## a-Ga-Zn-O (cation ratio Ga:Zn = 2:1), O atom (bonded to 2 Ga and 1 Zn; 2.58 Å from the defect) at an O vacancy holding two H (charge 0; as two H on metals; the missing O was bonded to 3 Ga; nearest metals Ga at 1.8 Å, Ga at 2.1 Å, Ga at 2.2 Å, Zn at 3.4 Å and Ga at 3.5 Å)
DFT (r2SCAN) results
remark: not checked against measurements; a learned potential made the glass; with the core hole its sign may differ
initial-state contribution to the O 1s binding energy shift from the average over O atoms in the defect-free film: 0.04 eV
ΔE_B(O 1s, initial state) with respect to the same site in the defect-free cell: 0.22 eV

## amorphous In-Ga-Zn-O (In:Ga:Zn = 1:1:2), O atom (bonded to 1 In and 2 Ga; 3.49 Å from the defect) at two interstitial H from a split H2 (charge 0; as one H on metal and a hydroxyl; the metals nearest to either H are Zn at 1.6 Å, Zn at 2.5 Å, In at 2.6 Å, In at 2.6 Å and In at 2.8 Å)
DFT (r2SCAN) results
remark: not checked against measurements; a learned potential made the glass; with the core hole its sign may differ
initial-state contribution to the O 1s binding energy shift from the average over O atoms in the defect-free film: 0.65 eV
ΔE_B(O 1s, initial state) with respect to the same site in the defect-free cell: 0.25 eV